With revPBE, we obtain for a 2D slab of lead selenide a directional harmonic mean hole mass ⟨1/m_h*⟩⁻¹ of 0.123 m_e. With rev-vdW-DF2, we obtain for monoclinic sodium azide (at 4.5 GPa) a directional harmonic mean hole mass ⟨1/m_h*⟩⁻¹ of 2.290 m_e. With DFT-r2SCAN, we obtain for 2H-WSSe (P63mc) a directional harmonic mean hole mass ⟨1/m_h*⟩⁻¹ of 0.673 m_e. With GLLB-SC, we obtain for Cs2NaYCl6 (Fm-3m) (remark: doubtful) a directional harmonic mean hole mass ⟨1/m_h*⟩⁻¹ of 2.127 m_e.